With MS0, we obtain for Na2AgAuSe2 (P-6m2) a N(E) within ~0.2 eV of EF of 0.037 states/eV per atom.
With mBEEF, we obtain for SrBaSb (I4/mmm) (on the lattice of SrCaSb) a N(E) within ~0.2 eV of EF of 0.343 states/eV per atom.
With optPBE-vdW, we obtain for NiSb4Te7 (P-3m1) (under 4 GPa) a calculated Eg of 0.00 eV.
With HSEsol, we obtain for Ru3CoNiSi5 (P4mm) (under 8 GPa) a N(E) within ~0.2 eV of EF of 0.204 states/eV per atom.
With PET-OMat-S (machine-learned potential), we obtain for Cs2RbTaS2Se2 (P2) an atomic volume of 39.5 Å3/atom.
Calculations on K4CdCl6 (R-3c) with HSE06 yield a calculated Eg of 5.42 eV.
Calculations on ordered Mg0.5Cd0.5TlF3 (P4/mmm) (under 12 GPa) with GAM yield a calculated minimum direct band gap of 3.967 eV.
With HSE06, we obtain for Y6WO12 (R-3) (uniaxial strain ∥ [0001]: -1%) a calculated Eg of 4.63 eV.
With EV93, we obtain for ordered Sn0.5Ge0.5 (C2/m) (-0.8% (001) biaxial strain) a N(E) within ~0.2 eV of EF of 0.009 states/eV per atom.
With PET-OMat-S (machine-learned potential), we obtain for AgPS3 (Immm) a formation energy of -0.04 eV atom⁻¹.
With r²SCAN, we obtain for LaAu2ZnSn (P4/nmm) a cell length a of 4.795 Å, a cell length c of 9.885 Å, a mass density of 10.47 g/cm³ and an average nearest-neighbor distance ⟨dNN⟩ of 2.778 Å.
Calculations on Au (Fm-3m) (uniaxial strain ∥ [110]: +2.4%) with r²SCAN yield a mass density of 18.63 g/cm³ and a maximum distance from Au to its first-shell neighbors of 2.988 Å. When unstrained Au (native gold, Fm-3m) is measured, the density is 19.3 g/cm³.
Calculations on Zr2Ru3Ni (R-3m) with HSE06 yield a formation energy of -0.40 eV atom⁻¹.
With PBEsol, we obtain for LiAgC2 (P-6m2) (-1.5% (0001) biaxial strain) an atomic volume of 15.7 Å3/atom.
Calculations on Y2MnNi4As3 (P-4m2) with mBEEF yield a N(E) within ~0.2 eV of EF of 0.548 states/eV per atom, a spin polarization P close to the Fermi level of 6.09 % and a largest single-site spin moment (m_max) of 3.752 μ_B.
Calculations on VSnSe3Te (Cm) (on the lattice of VPtSe3Te) with rev-vdW-DF2 yield a calculated Eg of 0.00 eV.
With HSE06+D3, we obtain for C6H6In2F2O4 (P-1) (under 1 GPa) (remark: doubtful) a hole conductivity effective mass (directional harmonic mean) of 1.422 m_0.
Calculations on Pb4Sb6S13 (P1) (under 1 GPa) with rVV10 yield an electron effective mass of 0.38 m_0.
With optB88-vdW, we obtain for BaPb3 (R-3m) (+0.8% (0001) biaxial strain) an atomic volume of 37.1 Å3/atom.
With TM, we obtain for CsSnPBr6 (P312) (remark: doubtful) a hole conductivity effective mass (directional harmonic mean) of 3.837 m_0.
With MACE-MPA-0 (machine-learned potential), we obtain for ordered Cs0.25Rb0.75GdTe2 (R-3m) a G_VRH of 14.09 GPa, an E_Hill of 35.49 GPa, an elastic stiffness c11 of 44.58 GPa, an elastic stiffness c12 of 12.01 GPa, an elastic stiffness c13 of 15.75 GPa and an elastic stiffness c33 of 44.88 GPa.
With rVV10, we obtain for TaV2WTe8 (Imm2) (using the TaNb2WTe8 cell parameters) a net magnetic moment μ of 0.16 μ_B/atom.
Calculations on CaCuOS (P4/nmm) with SevenNet-0 (machine-learned potential) yield a wavenumber of the lowest-lying optical phonon at the Brillouin zone centre (negative if imaginary) of -168.0 1/cm.
Calculations on orthorhombic PdSn with LAK yield a N(E) within ~0.2 eV of EF of 0.223 states/eV per atom.
With r²SCAN, we obtain for NbMoCr2N2 (P4mm) (-0.5% (001) biaxial strain) an atomic volume of 10.8 Å3/atom.
With r²SCAN, we obtain for CaYPTe (R3m) an atomic volume of 27.4 Å3/atom.
With LDA, we obtain for ZrSn2S4Se2 (Cm) (uniaxially strained by +2.4% along [010], zero transverse strain) a hole conductivity effective mass (directional harmonic mean) of 0.882 m_0.
With LDA, we obtain for ordered Ba0.5Ca0.5SnO3 (P4/mmm) (remark: doubtful) a hole conductivity effective mass (directional harmonic mean) of 1.803 m_0.
Calculations on Au2CdSiSe3Te (Cm) with HSE03 yield an electron effective mass of 0.12 m_0.
Calculations on 4H-SiC (+2.4% shear, axes [1-100] and [0001]) with MACE-MPA-0 (machine-learned potential) yield a total energy per atom referenced to zero strain of 2.569 meV/atom and a shearing stress (τ) of 3.244 GPa.
Calculations on Pb2RuTaO6 (P4/mmm) (under 10 GPa) with TPSS yield a N(E) within ~0.2 eV of EF of 0.246 states/eV per atom, a spin polarization P close to the Fermi level of -63.89 % and a largest single-site spin moment (m_max) of 0.753 μ_B.
With PBEsol+D3, we obtain for GeCl2Br2 (C2/c) (at 6 GPa) an atomic volume of 22.7 Å3/atom.